We ran DFT-r2SCAN on HfGe$_{2}$Si$_{3}$N$_{8}$ [Pm] (under biaxial strain of +1.6% in the (100) plane, other dimensions fixed) (remark: doubtful) and found that its harmonic average of the effective mass of holes over crystal directions is 1.560 m_0.
We ran DFT (LDA) on VCl2 [C2/m] and found that its harmonic average of the effective mass of holes over crystal directions is 2.400 m_0 and its maximum local spin moment is 2.870 Bohr magnetons.
When NaTlO [P6$_{3}$mc] is calculated with WC, the harmonic average of the effective mass of holes over crystal directions is 1.539 m_0.
We ran DFT-PBE on SnSi4C5 [R3m] and found that its harmonic average of the effective mass of holes over crystal directions is 0.612 m_0.
We ran DFT-r2SCAN on Ge$_{2}$O$_{3}$ [P2$_{1}$/c] and found that its harmonic average of the effective mass of holes over crystal directions is 1.723 m_0.
When LuScSi2Se7 [C2] (at 8 GPa) is calculated with PW91, the harmonic average of the effective mass of holes over crystal directions is 0.352 m_0.
When Ge$_{3}$HfO$_{8}$ [Immm] (uniaxial strain ε = +0.75% along [010]) is calculated with GLLB-SC, the harmonic average of the effective mass of holes over crystal directions is 1.618 m_0.
We ran DFT-r2SCAN on K3AgCr2O8 [P-3m1] (remark: doubtful) and found that its harmonic average of the effective mass of holes over crystal directions is 5.896 m_0.
When ordered In$_{0.25}$Al$_{0.75}$P$_{0.5}$As$_{0.5}$ [Pmm2] is calculated with PBEsol+D3, the harmonic average of the effective mass of holes over crystal directions is 0.247 m_0.
We ran r²SCAN+rVV10 on ScB$_{7}$N$_{8}$ [Cm] (remark: doubtful) and found that its harmonic average of the effective mass of holes over crystal directions is 1.657 m_0.
When W2MoO9 [Cmmm] is calculated with DFT-PBEsol (remark: doubtful: the gap is so narrow that the bands may be inverted), the harmonic average of the effective mass of holes over crystal directions is 1.851 m_0.
When BaAg$_{2}$SnS$_{4}$ [I222] (under biaxial strain of +0.5% in the (001) plane) is calculated with DFT-PBEsol (remark: doubtful: the gap is so narrow that the bands may be inverted), the harmonic average of the effective mass of holes over crystal directions is 0.389 m_0.
When Cs2HgCl4 [P21] (-0.8% biaxial strain in the (010) plane) is calculated with PBEsol+D3(BJ) (remark: doubtful: it relaxed to a cell whose proportions differ from the given one's by over 8%), the harmonic average of the effective mass of holes over crystal directions is 0.925 m_0, the energy relative to the unstrained structure is 0.501 meV per atom and the average in-plane stress (σ$_{xx}$ + σ$_{yy}$)/2 (tensile > 0) is -0.324 GPa.
We ran DFT-PBE on SnC$_{3}$O$_{8}$ [P3m1] and found that its harmonic average of the effective mass of holes over crystal directions is 1.593 m_0.
We ran DFT-PBE on Pb$_{2}$HfSnO$_{6}$ [I4mm] and found that its harmonic average of the effective mass of holes over crystal directions is 0.690 m_0.
We ran DFT (LDA) on Hf2ZrTiO8 [P-42m] (-0.75% uniaxial strain along [100]) (remark: doubtful) and found that its harmonic average of the effective mass of holes over crystal directions is 2.173 m_0.
When KClF$_{2}$ [R-3m] is calculated with DFT-PBEsol, the harmonic average of the effective mass of holes over crystal directions is 2.401 m_0.
When CaSnCl$_{4}$ [P4/nmm] (at p = 4 GPa) is calculated with DFT (LDA), the harmonic average of the effective mass of holes over crystal directions is 1.114 m_0.
When Ge2Si3 [Cm] (at 3 GPa) is calculated with DFT-PBE, the harmonic average of the effective mass of holes over crystal directions is 0.169 m_0.
When AlB$_{3}$N$_{3}$P [Cm] is calculated with GFN1-xTB (tight binding) (remark: doubtful), the harmonic average of the effective mass of holes over crystal directions is 0.499 m_0.
We ran DFT-r2SCAN on ordered In$_{0.75}$Al$_{0.25}$As [Pm] and found that its harmonic average of the effective mass of holes over crystal directions is 0.119 m_0.
We ran DFT-PBE on ordered In$_{0.6}$Ga$_{0.4}$P$_{0.8}$As$_{0.2}$ [R3m] (uniaxial strain ε = -0.75% along [0001]) and found that its harmonic average of the effective mass of holes over crystal directions is 0.105 m_0, its energy relative to the unstrained structure is 0.523 meV per atom and its uniaxial normal stress (compression negative) is -0.850 GPa.
When ordered AlP$_{0.8}$As$_{0.2}$ [I-4] (under biaxial strain of -2% in the (001) plane) is calculated with DFT-PBE, the harmonic average of the effective mass of holes over crystal directions is 0.337 m_0.
We ran DFT-PBE on Cs$_{2}$NaAuCl$_{6}$ [I4/mmm] (remark: doubtful) and found that its harmonic average of the effective mass of holes over crystal directions is 2.353 m_0.